With SCAN, we obtain for Si4AsN3O2 [Cc] (P1 order with 31% unlike pairs) (remark: doubtful: it includes the strain energy of another functional's geometry) a configurational energy relative to the ordered P1 structure containing 54% unlike pairs of -65.09 meV/atom.

Calculations on SrAs$_2$Se$_3$S [P1] (ordered P1 structure with 36% unlike-atom pairs) with PBEsol+D3(BJ) (remark: doubtful: it includes the strain energy of another functional's geometry) yield a configurational energy relative to the ordered P1 structure containing 54% unlike pairs of 18.83 meV/atom.